r2SCAN+SOC gives a lutetium substitutional on indium (site 1 of 3) in In2Pt3 (P63/mmc) (1 in 16) a substitution energy of -1.73 eV.

DFT-HSE06 predicts that P substituting for Al in beta-Al2TiO5 (Cmcm) (1 in 12) (remark: doubtful: the cell isn't fully relaxed) has a substitution energy of 5.57 eV.

r2SCAN+rVV10 gives an antimony substitutional on tellurium (6-fold site) in MnCaBaTe3 (Cmcm) (1 in 18) (remark: not the ground state; doubtful: it includes the strain energy of another functional's geometry) a substitution energy of 1.83 eV.

DFT-PBEsol gives a silicon substitutional on indium in Al5InN5As (P3m1) (1 in 4) (remark: doubtful) a substitution energy of -3.16 eV.

DFT-PBEsol predicts that a vanadium substitutional on tellurium in PbGeTeO6 (P312) (1 in 6) has a substitution energy of -2.83 eV.

DFT-HSE06 gives a tin substitutional on arsenic in In4NP2As (Pm) (1 in 4) (remark: doubtful: it includes the strain energy of another functional's geometry) a substitution energy of 1.93 eV.

DFT-HSE06 gives an oxygen substitutional on nitrogen in BiRhBa2N (P4/mmm) (1 in 6) a substitution energy of -2.65 eV.

PET-MAD-S 1.6 (machine-learned potential) gives a carbon substitutional on boron in Pt6Sr2BSb (R-3m) (1 in 4) a substitution energy of 1.96 eV.

PET-MAD-S 1.6 (machine-learned potential) predicts that a niobium substitutional on titanium in anti-CdI2-type Ti2O (1 in 18) has a substitution energy of 1.14 eV.

BLYP predicts that a tin substitutional on phosphorus in GaInPSb (P3m1) (1 in 9) (remark: doubtful: it includes the strain energy of another functional's geometry) has a substitution energy of 1.19 eV.

AM05 gives a tin substitutional on arsenic in AgRb5As2 (R-3m) (1 in 8) (remark: doubtful: it includes the strain energy of another functional's geometry) a substitution energy of 1.18 eV.

DFT-PBEsol predicts that an iridium substitutional on ruthenium in Co2RuHfB (P2/m) (1 in 6) has a substitution energy of -0.33 eV.

DFT-HSE06 gives an oxygen substitutional on nitrogen (next to 6 Ti) in TiVCN (R3m) (1 in 8) a substitution energy of -1.61 eV.

SG4 predicts that Bi substituting for S (site 3 of 4) in HfZr2TaS8 (C2/m) (1 in 16) (remark: doubtful: it includes the strain energy of another functional's geometry) has a substitution energy of 2.65 eV.

DFT-HSE06 predicts that a silicon substitutional on carbon (next to 6 Nb) in Al2WNb3C2 (P3m1) (1 in 8) has a substitution energy of 3.70 eV.

r2SCAN+SOC gives Be substituting for Al (site 1 of 2) in D022 TaAl3 (I4/mmm) (1 in 27) (remark: doubtful: it includes the strain energy of another functional's geometry) a substitution energy of 0.53 eV.

DFT (LDA) gives Sn substituting for Mg (12-fold site) in MgB7 (C2/m) (1 in 8) (remark: doubtful: it includes the strain energy of another functional's geometry) a substitution energy of 5.22 eV.

PET-OMat-S (machine-learned potential) predicts that a niobium substitutional on titanium (12-fold site) in WTi (R3) (1 in 16) has a substitution energy of 0.19 eV.

rev-vdW-DF2 predicts that an antimony substitutional on zinc (site 1 of 4) in Zn4Cd2SeTe5 (P1) (1 in 8) has a substitution energy of 2.17 eV.

r2SCAN+D3(BJ) predicts that a vanadium substitutional on niobium in NbLi2O3 (C2/m) (1 in 6) has a substitution energy of -0.18 eV.

r2SCAN+SOC predicts that Li substituting for Pd (5-fold site) in LaPd2SbP (Cmme) (1 in 12) (remark: doubtful: it includes the strain energy of another functional's geometry) has a substitution energy of 0.61 eV.

PET-MAD-S 1.6 (machine-learned potential) gives a sodium substitutional on calcium in YCaSe2 (P4/mmm) (1 in 8) a substitution energy of 0.50 eV.

DFT-r2SCAN gives a magnesium substitutional on silver in AgGeTaO5 (C2/c) (1 in 4) a substitution energy of -2.60 eV.

PET-OMat-S (machine-learned potential) gives Sn substituting for V in VWTaC3 (P3m1) (1 in 4) a substitution energy of 5.45 eV.

r2SCAN+rVV10+SOC gives a tin substitutional on bismuth in BiTlLiCs (R3m) (1 in 8) (remark: doubtful: it includes the strain energy of another functional's geometry) a substitution energy of 0.72 eV.

r2SCAN+rVV10 gives a phosphorus substitutional on nitrogen (site 1 of 6) in In2Sc3YN6 (P3m1) (1 in 24) (remark: doubtful: it includes the strain energy of another functional's geometry) a substitution energy of 2.81 eV.

DFT-r2SCAN predicts that a platinum substitutional on ruthenium in RuTa2 (P-3m1) (1 in 12) has a substitution energy of 0.40 eV.

DFT-HSE06 gives C substituting for O (next to 2 Ta) in Sr2TaNb4O9 (P4/mmm) (1 in 18) (remark: doubtful: it includes the strain energy of another functional's geometry) a substitution energy of 5.17 eV.

r2SCAN+SOC gives In substituting for Ga in Sc2Ir3Ga (P-3m1) (1 in 6) (remark: doubtful: it includes the strain energy of another functional's geometry) a substitution energy of 0.54 eV.

DFT (LDA) predicts that an antimony substitutional on bismuth in La4GeBiTe2 (P2/m) (1 in 4) (remark: doubtful: it includes the strain energy of another functional's geometry) has a substitution energy of -0.43 eV.

DFT-r2SCAN predicts that a tungsten substitutional on vanadium in VHf2N3 (P-3m1) (1 in 4) (remark: doubtful) has a substitution energy of 2.31 eV.

PET-OMAD-S+D3(BJ) (machine-learned potential) gives a nitrogen substitutional on phosphorus in Al3In3PAs5 (P1) (1 in 4) a substitution energy of 0.19 eV.